[RPBE//rev-vdW-DF2] the reaction CH3C(C)CCH2* + O* → CH3C(C)CCH* + OH* on Ru(0001): activation barrier with respect to the separately adsorbed reactants = 1.53 eV
[rev-vdW-DF2] reaction Mo((CH3)3CN)2Cl2* + Zn* → Mo((CH3)3CN)2Cl* + ZnCl* on Mo(110) (remark: this method missed its lab check): activation barrier with respect to the separately adsorbed reactants = 0.54 eV
[optB88-vdW//rev-vdW-DF2] conversion of surface-bound cyclo[C(CHCH2)CHCHCHCH] to cyclo[C(CHCH)CHCHCHCH] by O adatoms, with OH* as co-product, on Ir(111) (remark: the same calculation in rev-vdW-DF2 missed its lab check): activation barrier with respect to the separately adsorbed reactants = 1.60 eV
[optB88-vdW//rev-vdW-DF2] the reaction H2O* + O* → 2 OH* on Rh(211) (remark: the same calculation in rev-vdW-DF2 missed its lab check; the barrier may be too low, as DFT didn't follow the whole path; a lower minimum lies just before the saddle): activation barrier with respect to the separately adsorbed reactants = 0.06 eV
[r2SCAN+rVV10//rev-vdW-DF2] surface reaction MoCl4* + SiH3* ⟶ MoCl3* + SiH3Cl* on the Si-terminated tetragonal MoSi2(112) slab (remark: the same calculation in rev-vdW-DF2 missed its lab check; further bonds break past the saddle): activation barrier with respect to the separately adsorbed reactants = 0.68 eV
[RPBE//rev-vdW-DF2] reaction Ni(CH3CH(CH2)CH3)(tmeda)Cl* + H* → Ni(tmeda)Cl* + CH3CH(CH3)CH3* on Al/Ni-terminated NiAl(110), tmeda: tetramethylethylenediamine (remark: further bonds break past the saddle): activation barrier with respect to the separately adsorbed reactants = 0.91 eV
[rev-vdW-DF2] Al(C2H5)3I* + TiI3* -> Al(C2H5)2I* + Ti(C2H5)I3* on γ-TiAl(110) with Al termination (remark: this method missed its lab check; the program warned about an electronic state; only an estimate, as no saddle converged): activation barrier with respect to the separately adsorbed reactants = 0.32 eV